Simulation summary

RPBE//r2SCAN+rVV10 predicts that the reaction C2H2N3* + H2O → triazole + OH* at a full inhibitor layer of 1,2,4-triazole (bound by triazole → C2H2N3* + ½ H2; 5.4 per nm²) on clean Cu(111) surface (lateral cell area: 1.48 nm²) (remark: r2SCAN+rVV10 missed its lab check on layers' densities and losses) has an overall reaction energy, separated reactants to separated products of -0.68 eV.